Calculated properties

With r2SCAN+rVV10 with HSE06 band edges, we obtain for the point defect Si_i in ordered In0.75Al0.25As [P-43m] (ordered alloy) (remark: a lower state may be missing; spin-orbit coupling matters here, and is left out) a transition level above valence band (+2/0) of 0.96 eV and a transition level below conduction band (+2/0) of 0.08 eV.
With DD-RSH-CAM, we obtain for the point defect Mg_Al in 2H-AlN (remark: this method missed its lab check) a transition level above valence band (0/-1) of 1.32 eV and a transition level below conduction band (0/-1) of 5.08 eV. In the lab, AlN (P63mc) shows a defect level above the valence band of 630 meV (for Mg, acceptor, activation energy) and a defect level above the valence band of 510 meV (for Mg, acceptor, approximate value, optical and electrical measurements).
With r2SCAN with HSE06 band edges, we obtain for the point defect As_Si in beta-Si3N4 (remark: the host's gap may be too narrow; this method missed its lab check) a transition level above valence band (+1/-1) of 3.11 eV and a transition level below conduction band (+1/-1) of 2.66 eV.
Calculations on Ni on Ga's site in beta-Ga2O3 [C2/m] (in its lowest form at each charge) with DFT-HSE06 (remark: not checked against measurements) yield a transition level above valence band (0/-1) of 1.76 eV, a pressure coefficient of the transition level's height above the valence band (0/-1) of 32 meV/GPa and a pressure coefficient of the transition level's depth below the conduction band (0/-1) of 14 meV/GPa.
With DD-RSH-CAM, we obtain for the point defect Cu_Si in zinc-blende Ge0.5Si0.5 (remark: less sure for a partly filled d or f shell; a lower state may be missing; this method missed its lab check) a transition level above valence band (0/-1) of 0.37 eV and a transition level below conduction band (0/-1) of 0.64 eV.
Calculations on the point defect As_O in Hf1 O2 [P4_2/nmc] with r2SCAN with HSE06 band edges (remark: the host's gap may be too narrow; this method missed its lab check) yield a transition level above valence band (+5/+1) of 3.29 eV, a transition level below conduction band (+5/+1) of 3.07 eV, a transition level above valence band (+1/-1) of 3.56 eV and a transition level below conduction band (+1/-1) of 2.80 eV.
With dielectric-dependent range-separated hybrid r2SCAN, we obtain for substitutional defect (CN)_S in an unsupported 2H-MoS2 monolayer (remark: such values missed their lab check) a transition level above valence band (+1/0) of 1.10 eV, a transition level below conduction band (+1/0) of 1.65 eV, a transition level relative to the vacuum level (+1/0) of -5.56 eV, a transition level above valence band (0/-1) of 2.07 eV, a transition level below conduction band (0/-1) of 0.69 eV and a transition level relative to the vacuum level (0/-1) of -4.59 eV.
With G₀W₀@r2SCAN + r2SCAN+rVV10 relaxation energies, we obtain for the point defect Pt_W in 2H-WSe2 (remark: spin-orbit coupling matters here, and is left out; less sure for a partly filled d or f shell; not converged with the cell's size; not checked against measurements) a transition level above valence band (0/-1) of 0.73 eV.
With DD-RSH-CAM, we obtain for the point defect Ar_i in rutile TiO2 [P4_2/mnm] (remark: the carriers may be the host's own; a lower state may be missing; the guest may have taken a host atom's site; this method missed its lab check) a transition level above valence band (+2/0) of 2.26 eV and a transition level below conduction band (+2/0) of 1.81 eV.
With DFT-HSE06, we obtain for the point defect Ti_Si in sinoite (Si2N2O) (lowest-energy configuration for each charge state) (remark: not checked against measurements) a transition level above valence band (0/-1) of 4.30 eV, a pressure coefficient of the transition level's height above the valence band (0/-1) of 30 meV/GPa and a pressure coefficient of the transition level's depth below the conduction band (0/-1) of 28 meV/GPa.
With r2SCAN with HSE06 band edges, we obtain for the point defect As_O in cubic Sc2O3 [Ia-3] (remark: the host's gap may be too narrow; this method missed its lab check) a transition level above valence band (+3/+1) of 2.59 eV, a transition level below conduction band (+3/+1) of 3.10 eV, a transition level above valence band (+1/-1) of 3.49 eV and a transition level below conduction band (+1/-1) of 2.20 eV.
Calculations on N_O in amorphous Ga-Zn oxide (Ga:Zn = 5:1) (on a fourfold-coordinated O site with Ga (1.90, 1.92 Å) and Zn (2.01, 2.12 Å) neighbors in the defect-free host) with DFT-r2SCAN (remark: a learned potential made the glass; not checked against measurements, and a related check on crystals missed; one site in one model) yield a transition level above valence band (+1/-1) of 0.84 eV.
With DD-RSH-CAM, we obtain for the point defect Bi_Pb in tetragonal PbTiO3 (remark: spin-orbit coupling matters here, and is left out; this method missed its lab check) a transition level above valence band (+1/0) of 2.81 eV and a transition level below conduction band (+1/0) of 1.07 eV.
Calculations on a substitutional vanadium atom in C [Fd-3m] with r2SCAN with HSE06 band edges (remark: less sure for a partly filled d or f shell; the host's gap may be too narrow; this method missed its lab check) yield a transition level above valence band (+1/0) of 1.56 eV, a transition level below conduction band (+1/0) of 3.74 eV, a transition level above valence band (0/-1) of 3.09 eV and a transition level below conduction band (0/-1) of 2.20 eV.
Calculations on the point defect W_i in 4H-SiC with G₀W₀@r2SCAN + r2SCAN relaxation energies (remark: a lower state may be missing; spin-orbit coupling matters here, and is left out; less sure for a partly filled d or f shell; the host's gap may be too narrow; not converged with the cell's size; not checked against measurements) yield a transition level above valence band (+2/+1) of 1.38 eV and a transition level above valence band (+1/0) of 2.06 eV.
With DFT-HSE06, we obtain for the point defect Ta_i in ordered Ga0.125Al0.875N [Cm] (ordered alloy) (remark: a lower state may be missing; spin-orbit coupling matters here, and is left out; less sure for a partly filled d or f shell; a charge may not be stable; the host's gap may be too narrow; the guest may have taken a host atom's site; this method missed its lab check) a transition level above valence band (+4/+3) of 1.50 eV and a transition level below conduction band (+4/+3) of 3.73 eV.